Calculated properties

tetragonal W2N of β-Mo2N type, bare (001) surface, ordered monolayer of the carboxylic acid C5H10O2 (R-COOH → RCOO* + ½ H2, R = butyl), 3.64 molecules/nm², 2 per cell by optB88-vdW on rev-vdW-DF2 geometries (remark: not checked against measurements; noisy by about 0.05 eV) → work function of the uncoated surface 4.23 eV
amorphous GaZnO_x (Ga/Zn = 1/1), O atom (bonded to 1 Ga and 2 Zn; 3.56 Å from the defect) (the lower in coupling of 2 such) at an O vacancy holding one H (charge +1; as H on metal; the missing O was bonded to 2 Ga and 1 Zn; nearest metals Ga at 1.8 Å, Zn at 2.0 Å, Ga at 2.8 Å, Ga at 3.5 Å and Ga at 3.6 Å) by r2SCAN (remark: such values missed their lab check; a learned potential made the glass) → quadrupole coupling C_Q of ¹⁷O 3.77 MHz, field-gradient asymmetry η 0.10
amorphous HfO2 on monolayer WSe2, Se atom (bonded to 1 O at 1.72 Å and 3 W at 2.49 to 2.54 Å; 1.7 Å from the defect's centre; 1.4 Å into the monolayer WSe2 from the interface) at an O dangling bond (backed by one Hf) (charge +1; 0.3 Å into the amorphous HfO2 from the interface) in a stack by HSE06 ΔSCF on HSE06+D3(BJ) geometries (remark: atoms' shifts narrowly missed their lab check; one small model of the interface; includes a wider rearrangement of the stack; atoms move off their sites) → core-level Se 3d binding-energy shift (relative to the mean line inside the monolayer WSe2 without the defect) 2.07 eV
intermediate in the aqueous cleavage of the Sn-O bond of Sn(CH3)(OH)2-OSn(OH)2CH3 (a cluster model of a tin-oxo resist) by acetic acid, 3 further explicit waters, etchant at 1 mol/L, a path on which the metal first binds the new group; at this point: with the bond whole and a new group other than water on the metal by ωB97M-V/SMD//B3LYP-D4 → Sn-O Wiberg bond order (bond to the leaving group) 0.51
Ni(CH2CHCH)Cp adsorbed on Ni/Si-terminated NiSi(010) (axes b < a < c) by RPBE//rev-vdW-DF2 (remark: the same calculation in rev-vdW-DF2 missed its lab check; an adsorbate's ring lies on the surface, and has nearly left its metal) → formation energy (against Ni(s), CH4(g) and H2(g)) 9.77 eV
A-type La2O3, Al-Sr pair (Al_La–Sr_La), charge 0, spin 1/2, about C1 symmetry, nucleus: La with 7 O at 2.33 to 2.70 Å, 2.63 Å from the atom with the most spin by r2SCAN on HSE06 geometries (remark: a lower, rearranged state exists) → net spin on the atom (in its Voronoi cell) 0.012 electrons
Mn-doped 2H-WSe2 (P63/mmc) with 4.17% of W sites substituted (6.7×10²⁰ cm⁻³), layered bulk, q = 0 dopants in a periodic supercell, cell fixed at the host r2SCAN+rVV10 lattice, dopant site mm2, spin-orbit coupling not included by LAK on r2SCAN+rVV10 geometries (remark: not checked against measurements; another form is close in energy, and other methods may prefer it; the valence band edge is ill-defined) → mean energy of the minority-spin Mn d level in the conduction band (above the valence band edge) 2.02 eV, bottom of the minority-spin Mn d level in the conduction band (above the valence band edge) 1.46 eV, top of the minority-spin Mn d level in the conduction band (above the valence band edge) 2.33 eV, filling of the minority-spin Mn d level in the conduction band 0.0 %, share on Mn of the minority-spin Mn d level in the conduction band 37 %
substrate-free film of 8 cation planes cut parallel to (100) from a halite-type GaN crystal (Fm-3m), 3 adsorbed H2O per face in a 2×2 cell (36 Å²) by one-shot HSE06 on r2SCAN+rVV10 orbitals and geometries (remark: not checked against measurements) → energy of the crystal that it was cut from relative to the bulk wurtzite (P63mc) phase 971.7 meV per cation